Sc2Zr3N4 (P-3m1, No. 164) / r2SCAN (remark: doubtful: the k-mesh, or the interpolation on it, may be too coarse) / density of states within about 0.2 eV of the Fermi level 0.347 states/eV per atom
ZrGaCd2 (I4/mmm, No. 139), using the ZrGaTl2 cell parameters / HSE06 / density of states within about 0.2 eV of the Fermi level 0.687 states/eV per atom / mean Fermi velocity 5.143 10⁵ m/s
rhombohedral As, uniaxial strain ε = -2% along [11-20] / LDA / density of states within about 0.2 eV of the Fermi level 0.069 states/eV per atom / energy relative to the unstrained cell 3.031 meV/atom / uniaxial stress, positive in tension -2.171 GPa
Sc2Ni2Si (Immm, No. 71), -1.5% isotropic strain within the (001) plane / HSE12s / density of states within about 0.2 eV of the Fermi level 0.521 states/eV per atom / energy relative to the unstrained cell 5.766 meV/atom / mean in-plane stress, positive in tension -3.854 GPa